Calculated properties

GaAlPAs in Pmm2, #25, pressure: 1.5 GPa by evGW0@r2SCAN → calculated band gap 1.92 eV
Ag2CdGeS2Se2 in Fmm2 by DFT (r2SCAN) → calculated band gap 0.51 eV
Ca2PI in P3m1, #156 by GW (G₀W₀@PBE) → calculated band gap 3.37 eV
MnFe2Pt2Ni5 in P4mm, #99, [001] axis strained uniaxially by -1.2% by DFT-PBEsol → calculated band gap 0.00 eV